Computed values

At the DFT-LDA level, Bi$_{2}$GeS in #122 (remark: doubtful: it relaxed to a cell whose proportions differ from the given one's by over 8%) shows a lowest optical phonon at the zone centre (negative if imaginary) of -76.69 cm⁻¹. At the GGA-PBEsol level, LaK$_{2}$RbBr$_{6}$ in #146 ((0001) plane strained biaxially by -1%) shows a lowest optical phonon at the zone centre (negative if imaginary) of 32.68 cm⁻¹, a mean electronic relative permittivity of 2.735, a long-wavelength refractive index (mean over directions) of 1.654 and a birefringence (extraordinary less ordinary index) of 0.001. At the HSE level, orthorhombic ordered Ga<sub>0.5</sub>Al<sub>0.25</sub>In<sub>0.25</sub>P in Amm2 shows a lowest optical phonon at the zone centre (negative if imaginary) of 68.93 cm⁻¹. At the HSE level, ZrAg5 in Cmmm (on the lattice of ZrPd5) shows a lowest optical phonon at the zone centre (negative if imaginary) of 132.1 cm⁻¹. At the SevenNet-0 (machine-learned potential) level, ZrAuAsO$_{5}$ in #15 shows a lowest optical phonon at the zone centre (negative if imaginary) of -155.5 cm⁻¹. At the r²SCAN level, orthorhombic lanthanum indate in #62 (-2.25% axial strain along [100] at fixed cross-section) shows a lowest optical phonon at the zone centre (negative if imaginary) of 75.95 cm⁻¹, a mean electronic relative permittivity of 4.455 and a long-wavelength refractive index (mean over directions) of 2.111. At the r²SCAN level, AcSr$_{2}$NaTe$_{2}$Se$_{2}$ in #10 (+3% uniaxial strain parallel to [010]) shows a lowest optical phonon at the zone centre (negative if imaginary) of 43.62 cm⁻¹, a mean electronic relative permittivity of 5.245 and a long-wavelength refractive index (mean over directions) of 2.290. According to r²SCAN, InCuCa$_{2}$S$_{4}$ in #121 has a lowest optical phonon at the zone centre (negative if imaginary) of 64.93 cm⁻¹, a mean lattice thermal conductivity at 300 K of 2.034 W/(m K), a lattice thermal conductivity across the c axis at 300 K of 2.518 W/(m K), a lattice thermal conductivity along the c axis at 300 K of 1.066 W/(m K) and a mean lattice thermal conductivity at 300 K with a single isotope of each element of 2.038 W/(m K).